Calculated properties

r2SCAN+rVV10 run on RbMgScSe3 [P21/m] finished: electron effective mass m_e* along the b direction = 0.44 m_0, electron m* (∥ a) = 1.7 m_0, electron effective mass perpendicular to the ab plane = 14 m_0
DFT-r2SCAN run on BaSr2IrO6 [P21/c] finished: electron effective mass m_e* along the b direction = 3.0 m_0, electron m* at 7° relative to the c axis = 5.6 m_0, m_e* at 7° from the (100) plane normal = 17 m_0
r2SCAN+rVV10 run on RbSnSbTe3 [P21/m] finished: electron effective mass m_e* along the b direction = 0.15 m_0, [101]-direction electron mass = 1.2 m_0, electron effective mass along an axis tilted 13 degrees from [10−1] = 4.3 m_0
r2SCAN+rVV10 run on C18H10O4 [P-1] finished: electron effective mass along an axis tilted 4 degrees from [111] = 0.65 m_0, electron effective mass along an axis tilted 18 degrees from [1−1−1] = 3.0 m_0, electron effective mass along an axis tilted 14 degrees from [01−1] = 14 m_0